DFT results

compound	symmetry	case	method	remark	result
bond-breaking step MoOCl4* → MoOCl3* + chlorine adatom on molybdenum (110) with a preadsorbed NH density of 5.3 nm⁻²	-	surface cell area 1.12 nm²	r²SCAN+rVV10//rev-vdW-DF2	the same calculation in rev-vdW-DF2 missed its lab check on clean surfaces' barriers; the layer rearranges into a higher form than its reference, and a lower one may exist; no saddle, as the path falls straight to the products; the top lies below the separated reactants or products	highest energy on the proposed pathway, relative to the vapor-phase reactant -6.39 eV
Ir	#225	substitutional Sc (Ir site) at the 1/2⟨110⟩ dislocation of 60° character, 1/2⟨110⟩(111) slip system, dislocation line along ⟨110⟩, one defect every 8.1 Å along the dislocation	DFT (PBEsol)	the same calculation in r2SCAN missed its lab check in other metals	binding energy to the dislocation (positive = attractive) 0.90 eV
amorphous InGaZnO4 generated with a cooling rate of 270 K/ps	-	O atom (bonded to 1 In, 1 Ga and 1 Zn; to 1 In, 1 Ga and 2 Zn without the defect; 3.05 Å from the defect) at an O vacancy (charge +2; the missing O was bonded to 1 In and 2 Zn; nearest metals Zn at 1.9 Å, Zn at 2.3 Å, In at 2.4 Å, Zn at 3.3 Å and In at 3.3 Å)	DFT (r2SCAN)	not checked against measurements; a learned potential made the glass; without the cell's charged background, about 0.2 eV higher per unit of positive charge; with the core hole its sign may differ	initial-state chemical shift of the O 1s binding energy from its mean in the defect-free film 0.22 eV; change in the atom's initial-state O 1s binding energy on introducing the defect -0.01 eV
the aqueous reaction CH3C(O)OOH + SiH2(OH)(PH2) → CH3COOH + SiH2(OH)(OPH2)	-	undissociated molecules at 1 mol/L in pure water, no explicit solvent	DLPNO-CCSD(T)/CBS//B3LYP-D4 plus ωB97M-V/SMD solvation	checked against only a few measurements	Gibbs free energy of reaction at 25 °C -405.0 kJ/mol
near-interface Si dangling bond (back bonds: 2 N, 1 O) in Si2N2O on Si(001)	-	3.5 Å into the amorphous Si2N2O from interface 1, total charge 0, reaction: Si-H + H′2 → Si-H′ + HH′	r²SCAN+rVV10	one path at one site in one model; not checked against measurements	ΔE_IS relative to a lone neutral passivated DB and H2 gas 0.70 eV; energy at the top of the reaction barrier, taking the isolated uncharged passivated site plus H2 in vacuum as zero 2.62 eV; energy of the final state with respect to the neutral passivated site alone and a free H2 molecule 0.06 eV
GaP	#216	intrinsic stacking fault (ISF) on (111), normal strain of −3% across the plane (negative = compressive), σ_⊥ held at the resulting value and its work included	PBEsol on r²SCAN geometries	-	potential energy offset for electrons across the fault, cation-face side minus anion-face side -0.015 eV
gas-phase ion-pair formation e⁻ + Mo(NtBu)2Cl2 → Mo(NtBu)2Cl⁺ + Cl⁻ + e⁻	-	-	ωB97M-V//ωB97X-D3(BJ)	not checked against measurements	thermochemical onset at 0 K 7.92 eV
clean germanium (001) surface with a 2×1 reconstruction	-	reaction Ga (adatom) + Ge (top layer) → Ga (top layer) + Ge (adatom) (an adatom's exchange into the top layer), 2.56 nm² surface cell	transition-state theory on rev-vdW-DF2//r²SCAN+rVV10	not checked against measurements	log10 of the rate constant in s⁻¹ at 300 °C 6.7; log10 of the rate constant in s⁻¹ at 400 °C 7.6; log10 of the rate constant in s⁻¹ at 500 °C 8.3
Au5Sr	#191	-	PBEsol + Boltzmann transport	the same calculation in r2SCAN missed its lab check	ρ_a(295 K), phonon-limited 18.6 μΩ·cm; electron-phonon resistivity at 295 K along [001] 6.80 μΩ·cm; direction-averaged phonon-limited resistivity at 295 K 11.8 μΩ·cm
the reaction SiCl* + H* → HCl* + Si* on Si-terminated hexagonal MoSi2(10-11)	-	-	r²SCAN+rVV10//rev-vdW-DF2	the same calculation in rev-vdW-DF2 missed its lab check	activation energy relative to the separately adsorbed reactants 1.96 eV
aqueous [Au(OH)(H2O)3]²⁺	-	square planar, singlet	B3LYP-D4/C-PCM with 12 explicit outer waters	-	average Au–O distance to the hydroxo ligands 1.968 Å; average Au–OH₂ bond length 2.024 Å; average number of HBs donated to the outer solvating waters 7; average number of H-bonds accepted from outer-shell waters 2
chlorine-terminated m-HfO2(-111) with a Cl surface density of 9.2 nm⁻²	-	top Hf atom (originally bonded to 4 O and 3 Cl) carrying 2 tfac (the surface has 2 Cl fewer; tfac = trifluoroacetylacetonate), 1.31 nm² surface cell	r²SCAN+rVV10	includes the strain of a crowded layer	Bader charge of the Hf atom 2.72 e; net Bader charge of all ligands -1.31 e; outward atomic displacement of Hf 2.60 Å; shortest bond length between the Hf atom and the surface 2.07 Å; number of remaining Hf–surface bonds 3